First-principles data

r2SCAN meta-GGA predicts that As₄LaP₂Y₅ in C2/m has an avg. distance from La to its 6 NNs of 2.986 angstrom and an avg. distance from Y to its 6 NNs of 2.909 angstrom.
r2SCAN meta-GGA gives La₃Lu₄S₁₂Sc in Pm an avg. distance from La to its 6 NNs of 2.956 angstrom and an avg. distance from Sc to its 6 NNs of 2.724 angstrom.
HSE06 hybrid DFT gives La5InSc2O12 in P1 an avg. distance from La to its 6 NNs of 2.421 angstrom.